- delafossite AgInO2 in R-3m, Ca substituting for Ag, 1 in 7: hybrid DFT (HSE06) calculated largest spacing between adjacent energy levels near the Fermi level 1.540 eV, calculated electronic gap between occupied and empty levels 0.000 eV; vs observed: undoped AgInO2 (R-3m): band gap 2.0 eV
- Ca2Ga2O5 in Ima2, Cd at the Ga position (4-fold site), with 25% cadmium: DFT-PBEsol (remark: doubtful: the moment doesn't fit the electron count, so bands are partly filled on this k-mesh) net spin magnetisation per cell 0.625 μ_B, highest spin magnetic moment among all atomic sites 0.133 μ_B
- Cd5Hg2S6Se in Imm2, Mn at the Cd position (site 3 of 5), 1 of 10 replaced: DFT (r2SCAN) net spin magnetisation per cell 5 μ_B, highest spin magnetic moment among all atomic sites 4.377 μ_B
- CuMn2Sn2 in Pmma: PBEsol+DMFT maximum long-time d-shell magnetic moment in the paramagnetic phase 2.924 μ_B, largest instantaneous d-shell moment m_inst 3.223 μ_B
- hexagonal BaTiO3 in P63/mmc, S substituting for O (site 1 of 2), 1 in 18: DFT-PBEsol substitution energy E_sub 3.46 eV
- PdAuAgIn (100) in I-4m2, slab thickness = 10.4 Å: DFT-PBEsol E_vac − EF 4.51 eV
- IrTe5 (010) in C2/m, slab thickness = 4.1 Å: DFT-PBEsol E_vac − EF 4.29 eV
- Ni3AgAl4 (110) in P4/mmm, slab thickness = 8.1 Å: r2SCAN+rVV10 E_vac − EF 4.76 eV
- AlCl3, sheet: DFT-PBEsol CBM depth below vacuum 2.35 eV
- MgLaPt (100) in P4/nmm, slab thickness = 6.3 Å: DFT (r2SCAN) average nearest-neighbour interatomic distance 2.842 Å, film thickness measured between the outermost atomic centers 4.803 Å, minimum interatomic distance 2.734 Å
- CsCu2Cl2I in P21/m, (100) surface, 7.1 Å film: HSE12s calculated E_gap 3.79 eV
- AsSBr in P21/m: HSE06+D3 atomic volume 26.2 Å³/atom
- caesium octahydrotriborate in Cmcm, neutral B vacancy (3-fold site), relative to the pure elements, supercell of 72 atoms: SevenNet-0+D3(BJ) (machine-learned potential) (remark: doubtful: a label or description may not fit the structure that was computed) defect formation energy 0.73 eV
- Pb2CdSSe2 (110) in I4mm, slab thickness = 11.9 Å: hybrid DFT (HSE06) calculated E_gap 1.11 eV
- Cd3Hg5Te8 in Cm, Bi substituting for Te (site 6 of 8), 1 in 16: r2SCAN+D3(BJ)-ATM (remark: doubtful: the moment doesn't fit the electron count, so bands are partly filled on this k-mesh) net spin magnetisation per cell 0.667 μ_B, highest spin magnetic moment among all atomic sites 0.148 μ_B
- AgZnAlSe3 in P1: DFT (r2SCAN) calculated E_gap 1.15 eV
- Mn2NiAl3 in P4/mmm: DFT-PBEsol near-Fermi-level density of states (DOS, window half-width ≈ 0.2 eV) 0.494 states/eV per atom, spin polarization around the Fermi energy -29.50 %, shear modulus (VRH average) 85.85 GPa, VRH-averaged elastic modulus E 216.4 GPa, stiffness matrix element C11 284.6 GPa, stiffness matrix element C12 79.54 GPa
- Cs2LuAgF6 (110) in Fm-3m, slab thickness = 9.7 Å: DFT-PBEsol valence band maximum below the vacuum level 5.81 eV
- Ti4Ru2Fe4Ir2Zn3Ga in Fmm2: DFT (r2SCAN) (remark: doubtful: it includes the strain energy of another functional's geometry) formation energy -0.34 eV atom⁻¹
- alpha-PbO2-type stannic oxide in Pbcn: OFR2 average electron effective mass 0.18 mₑ; vs observed: SnO2 (P42/mnm): electron mass 0.3 m_e (density-of-states)
- ordered BaCd0.5Zn0.5OS in P3m1, neutral O vacancy (next to 1 Cd), supercell of 32 atoms: hybrid DFT (HSE06) calculated largest spacing between adjacent energy levels near the Fermi level 1.628 eV, calculated electronic gap between occupied and empty levels 1.628 eV
- TiWCo3Al3 in P-4m2, neutral W-on-Co antisite (next to 4 Al, 4 Co and 4 W), 32-atom cell: DFT (r2SCAN) average outward movement of the atoms coordinating the defect site 0.056 Å, maximum host-atom displacement 0.144 Å
- AlB2-type manganese diboride in P6/mmm, S at the B position, 1 of 16 replaced: hybrid DFT (HSE06) (remark: doubtful: the cell may not be fully relaxed) spin polarization around the Fermi energy 1.86 %, net spin magnetisation per cell 0.414 μ_B
- CrAl4, (101)-oriented film, film thickness ca. 12 Å, Miller indices {215} referred to the underlying tetragonal lattice: DFT (r2SCAN) net magnetic moment μ 0.57 μB per atom